Calculated properties

Sc6Se3TeO2 [C2/m]; DFT (r2SCAN); cell volume per atom 18 Å³/atom